compound, space group, case, method, remark, result
"hydroxylated monoclinic HfO2(-111), with 2.3 terminal OH and 2.3 bridging OH per nm²", -, "surface O atom (bonded to 2 H and Hf; 0.2 Å above the adsorbate-free surface's top heavy atom) beside intact adsorbed Co(CO)3(NO), coverage 0.76 per nm²", HSE06 ΔSCF on r2SCAN+rVV10 geometries, "its lab check passed, but had no case like this; a bond of the surface opens", "O 1s binding energy (referenced to the vacuum level of the adsorbate-free surface, calibrated to one measured line) 539.81 eV; O 1s binding energy shift relative to the substrate peak 4.62 eV"
"amorphous multicomponent oxide with In, Ga and Zn cations in a mole ratio of 10:1:1", -, "O atom (bonded to 3 In and 1 Zn; 2.83 Å from the defect) at interstitial H (charge -1; as H on metal; nearest metals In at 1.8 Å, Zn at 2.7 Å, In at 2.9 Å, In at 3.3 Å and Ga at 3.3 Å)", HSE06 on r2SCAN geometries, such values missed their lab check; a learned potential made the glass; the structure isn't a minimum in HSE06; usually not the lowest form at this charge, ¹⁷O quadrupole coupling constant (C_Q) 3.34 MHz
α-cristobalite SiO2(101) with 4.9 single silanols per nm², -, "band of the Si-O stretch of O bonded to Mo and Si (mixed with the symmetric Mo-O stretch of O bonded to Mo; Mo-O stretch of O bonded to Mo and Si; one mode per cell) at the reacting site after the step O-SiMe3* + MoO2Cl2 → O-MoO2Cl* + SiMe3Cl (earlier: SiMe3(NMe2) binds at O-H and loses NMe2 as HNMe2), 1.6 nm² cell", r2SCAN+rVV10, the product may have lower forms, bond length averaged over the stretching bonds 1.631 Å; bond-parallel Cartesian force constant k_∥ between the two bonded atoms 20.7 eV/Å²; contribution of the assigned motion to the band 39 %
polar orthorhombic (Pca21) Hf0.5Zr0.5O2 with Ge on 6.25% of the cation sites and Ce on 6.25% of the cation sites, -, "stress-free, one quasi-random Hf14Zr14Ge2Ce2O64 cell, uniform polarization reversal with the polar and spacer layers swapping roles", r²SCAN, not checked against measurements, "energy offset of the reversed-polarization state from the starting state, without dopant migration -8.9 meV per formula unit; spontaneous polarisation along c, taken as half the switched charge 39.5 μC cm⁻²"
α-Al2O3, -, "Ge-Y pair (Ge_Al–Y_Al), charge +1, atom: Y with 9 O at 2.05 to 2.99 Å, part of the defect", PBEsol ΔSCF on r2SCAN geometries, "such values missed their lab check, which had only other elements", Y 3d XPS chemical shift vs. Y on the Al site (q = 0) 0.52 eV
gaseous SBr, -, name: sulfur monobromide, binary-encounter-Bethe (BEB) theory on G0W0 levels//ωB97X-D3(BJ), not checked against measurements, Maxwellian electron-impact ionization rate coefficient at T_e = 2 eV 3e-16 m³/s; Maxwellian electron-impact ionization rate coefficient at T_e = 3 eV 2.3e-15 m³/s; Maxwellian electron-impact ionization rate coefficient at T_e = 5 eV 1.4e-14 m³/s; Maxwellian electron-impact ionization rate coefficient at T_e = 10 eV 6.6e-14 m³/s
wurtzite AlN, P63mc, "interstitial Pt, neutral, averaged over directions", PBEsol (partly with r2SCAN force constants) + T-matrix and Boltzmann transport, the same calculation in r2SCAN missed its lab check, defect concentration n_d that lowers κ_L by 10% at 300 K 1e+18 cm⁻³; defect concentration n_d that lowers κ_L by 50% at 300 K 2e+19 cm⁻³
dangling bond of O3≡Si• type near the Si(001)/SiO2 interface, -, "3.1 Å into the amorphous SiO2 from interface 1, total charge 0, reaction: Si• + NH3 → Si-NH2 + H", r2SCAN+rVV10, one path at one site in one model; the bonds that change differ from those named; not checked against measurements, energy at the top of the minimum-energy path relative to the unreacted neutral dangling bond and isolated NH3 -0.38 eV
"(Mg, Zr)-codoped AlN in the rocksalt structure (12.5% and 12.5% of cation sites, respectively)", -, "stress-free, one quasi-random Al36Mg6Zr6N48 cell", r2SCAN+rVV10, this method missed its lab check, energy referenced to the wurtzite polymorph 157.0 meV per formula unit
wurtzite GaN, P6_3mc, "As-Mn pair (As_N–Mn_Ga), in its lowest form at each charge", r²SCAN, not checked against measurements, trap level E_t − E_v (1+/0) 1.04 eV; rate of change with pressure of E_T − E_V for the (+1/0) level 8 meV/GPa; pressure coefficient of E_C − ε(+1/0) 27 meV/GPa
β-Si3N4(0001) with 6.0 NH2 and 6.0 NH per nm², -, "band of the twist of NH2 bonded to Hf and Si (mixed with the rock of NH2 bonded to Hf and Si; the lower in wavenumber of 2 such; one mode per cell) at the reacting site after the step N-HfCl2(NH2)* + NH3 → N-HfCl(NH2)2* + HCl (earlier: HfCl4 binds at N-H and loses Cl as HCl, then NH3 replaces the grafted group's Cl with NH2, releasing HCl), 1.5 nm² cell", GGA-PBEsol, "not checked against measurements; the product may have lower forms; rough, from few k-points", IR band intensity per simulation cell (sum over both field directions parallel to the surface) 18 km/mol
gas-phase protolysis TiCpCl3 + HCl → TiCl4 + CpH, -, -, PBE0-D3(BJ)//ωB97X-D3(BJ), the same calculation in ωB97M-V missed its lab check on activation energies, singlet TS enthalpy relative to isolated reactants (T = 298 K) 128.3 kJ/mol